DFT results

When interstitial Cu at the (11-21) twin boundary in TaN with the WC structure (one solute per 0.66 nm² of boundary area) is calculated with r2SCAN (remark: not checked against measurements), the ΔE_seg for the preferred segregation site, vs an interstitial site in bulk TaN (<0 = bound) is -3.64 eV.